W2NbVO8 [Cmm2]; AM05; DOS within ~0.4 eV of E_F 0.411 states/eV per atom; largest single-site spin moment (m_max) 0.001 μB